Simulation summary

- P21/c monoclinic ZrO₂ in which Se occupies 3.12% of the anion sites, fully relaxed Zr₃₂O₆₂Se₂ supercell: DFT (r2SCAN) (remark: not checked against measurements) mean optical permittivity 5.19
- Hf₀.₇₅Zr₀.₂₅O₂:Ti (Pca2₁, Ti on 3.12% of cation sites), zero external stress, random alloy modelled by one Hf₂₃Zr₈TiO₆₄ SQS: r²SCAN+rVV10 (remark: not checked against measurements) mean optical permittivity 4.88
- Y,Si-codoped polar orthorhombic (Pca2_1) ZrO₂ with Y on 12.5% and Si on 6.25% of the cation sites and compensating vacancies on 3.12% of the O sites, zero external stress, random alloy modelled by one Zr₂₆Y₄Si₂O₆₂ SQS: DFT (PBEsol) (remark: not checked against measurements) mean optical permittivity 5.18
- tetragonal (P42/nmc) HfO2 with La on 12.5% of the cation sites and Mo on 6.25% of the cation sites, stress-free, one quasi-random Hf26La4Mo2O64 cell: DFT (PBEsol) (remark: not checked against measurements; the tetragonal cell is distorted, and is tetragonal only on average) mean optical permittivity 5.24